Computed values

HfZrO4 (space group Pc), native O interstitial paired with the H interstitial, polar orthorhombic phase, Hf and Zr in alternate (001) planes, charge 0, spin 1/2, about C1 symmetry, nucleus: H with 1 O at 0.99 Å and 1 Zr at 2.27 Å, part of the defect, 3.2 Å from the atom with the most spin by HSE06 (remark: this charge is never the stable one) → eigenvalue of A(¹H) closest to zero 0.70 MHz, median-magnitude eigenvalue of A(¹H) 2.05 MHz, ¹H principal hyperfine coupling constant (largest in magnitude) 8.11 MHz
wurtzite ZnO, H interstitial paired with a Zn-site vacancy, charge +1, spin 1, about Cs symmetry, nucleus: H with 1 O at 0.98 Å, part of the defect, 2.81 Å from the atom with the most spin by HSE06 → eigenvalue of A(¹H) closest to zero 0.46 MHz, median-magnitude eigenvalue of A(¹H) 2.64 MHz, ¹H principal hyperfine coupling constant (largest in magnitude) -2.81 MHz
Si2N2O (space group Cmc21), Al on Si's site next to interstitial H, charge -1, spin 1/2, about C1 symmetry, nucleus: H with 2 O at 2.39 to 2.46 Å and 2 N at 2.46 to 2.55 Å, part of the defect and with the most spin by HSE06 (remark: this charge is never the stable one) → eigenvalue of A(¹H) closest to zero 1407 MHz, median-magnitude eigenvalue of A(¹H) 1409 MHz, ¹H principal hyperfine coupling constant (largest in magnitude) 1410 MHz
4H-SiC, H interstitial paired with As replacing Si, 4H polytype, charge +1, spin 1/2, on the quasi-cubic site of Si, about Cs symmetry, nucleus: H with 1 C at 1.13 Å, part of the defect, 3.51 Å from the atom with the most spin by HSE06 (remark: this charge is never the stable one) → eigenvalue of A(¹H) closest to zero 275 MHz, median-magnitude eigenvalue of A(¹H) 276 MHz, ¹H principal hyperfine coupling constant (largest in magnitude) 282 MHz
β-Si3N4 (space group P63/m), H interstitial paired with antisite Si on the N sublattice, charge -1, spin 1/2, on the N site with 3 Si at a mean 1.74 Å, about C1 symmetry, nucleus: H with 1 Si at 1.57 Å, part of the defect, 1.57 Å from the atom with the most spin by HSE06 (remark: this charge is never the stable one) → eigenvalue of A(¹H) closest to zero 343 MHz, median-magnitude eigenvalue of A(¹H) 345 MHz, ¹H principal hyperfine coupling constant (largest in magnitude) 348 MHz
alpha-quartz SiO2, H interstitial paired with B replacing Si, charge -1, spin 1/2, about C1 symmetry, nucleus: H with 6 O at 2.21 to 2.49 Å and 2 Si at 2.37 to 2.47 Å, part of the defect and with the most spin by HSE06 (remark: this charge is never the stable one) → eigenvalue of A(¹H) closest to zero 1422 MHz, median-magnitude eigenvalue of A(¹H) 1424 MHz, ¹H principal hyperfine coupling constant (largest in magnitude) 1433 MHz
hafnon (HfSiO4), H interstitial paired with a Hf-site vacancy, charge 0, spin 1/2, about C1 symmetry, nucleus: H with 1 O at 0.97 Å, part of the defect, 2.74 Å from the atom with the most spin by HSE06 (remark: this charge is never the stable one) → eigenvalue of A(¹H) closest to zero -3.02 MHz, median-magnitude eigenvalue of A(¹H) -3.46 MHz, ¹H principal hyperfine coupling constant (largest in magnitude) 6.52 MHz
InGaZnO4 (space group P2/m), native O interstitial paired with the H interstitial, Ga and Zn ordered in rows, charge 0, spin 1/2, about C1 symmetry, nucleus: H with 1 O at 0.97 Å, part of the defect, 2.7 Å from the atom with the most spin by HSE06 (remark: this charge is never the stable one) → eigenvalue of A(¹H) closest to zero 6.28 MHz, median-magnitude eigenvalue of A(¹H) -11.6 MHz, ¹H principal hyperfine coupling constant (largest in magnitude) -22.8 MHz
monoclinic HfO2 (space group P21/c), interstitial H, charge 0, spin 1/2, about C1 symmetry, nucleus: H with 1 O at 1.80 Å and 2 Hf at 2.13 to 2.50 Å, part of the defect and with the most spin by HSE06 (remark: this charge is never the stable one) → eigenvalue of A(¹H) closest to zero 1113 MHz, median-magnitude eigenvalue of A(¹H) 1121 MHz, ¹H principal hyperfine coupling constant (largest in magnitude) 1136 MHz
alpha-Al2O3 (space group R-3c), H interstitial paired with the H interstitial, charge -1, spin 1/2, about C1 symmetry, nucleus: H with 2 Al at 1.91 to 1.94 Å and 6 O at 2.01 to 2.05 Å, part of the defect and with the most spin by HSE06 (remark: this charge is never the stable one) → eigenvalue of A(¹H) closest to zero 1404 MHz, median-magnitude eigenvalue of A(¹H) 1405 MHz, ¹H principal hyperfine coupling constant (largest in magnitude) 1429 MHz
Si-I, H interstitial paired with the Fe interstitial, charge +2, spin 3/2, about Cs symmetry, nucleus: H with 2 Si at 1.59 to 1.60 Å, part of the defect, 3.39 Å from the atom with the most spin by HSE06 → eigenvalue of A(¹H) closest to zero -2.05 MHz, median-magnitude eigenvalue of A(¹H) -2.48 MHz, ¹H principal hyperfine coupling constant (largest in magnitude) 2.77 MHz
BN (space group F-43m), H interstitial, charge 0, spin 1/2, about C3v symmetry, nucleus: H with 1 N at 1.05 Å and 1 B at 1.31 Å, part of the defect, 1.31 Å from the atom with the most spin by HSE06 → eigenvalue of A(¹H) closest to zero -40.9 MHz, median-magnitude eigenvalue of A(¹H) -40.9 MHz, ¹H principal hyperfine coupling constant (largest in magnitude) 127 MHz
zinc-blende SiGe (space group F-43m), H interstitial paired with C replacing Si, an ordered alloy, charge 0, spin 1/2, about C3v symmetry, nucleus: H with 1 C at 1.11 Å, part of the defect, 2.16 Å from the atom with the most spin by HSE06 → eigenvalue of A(¹H) closest to zero 11.4 MHz, median-magnitude eigenvalue of A(¹H) -40.6 MHz, ¹H principal hyperfine coupling constant (largest in magnitude) -40.6 MHz
rutile TiO2 (space group P42/mnm), H interstitial, charge 0, spin 1/2, about C1 symmetry, nucleus: H with 1 O at 0.98 Å and 1 Ti at 2.39 Å, part of the defect, 2.5 Å from the atom with the most spin by HSE06 → eigenvalue of A(¹H) closest to zero -3.42 MHz, median-magnitude eigenvalue of A(¹H) -4.29 MHz, ¹H principal hyperfine coupling constant (largest in magnitude) 7.35 MHz